{"formula": "CaCdHf2O6", "sg": "Imm2", "xc": "DFT-PBEsol", "volume [Å³ per atom]": 12.6}
{"formula": "Cu7Ge", "sg": "Fm-3m", "xc": "WC", "mean density of states in a window of roughly ±0.2 eV centred on E_F [states/eV per atom]": 0.275}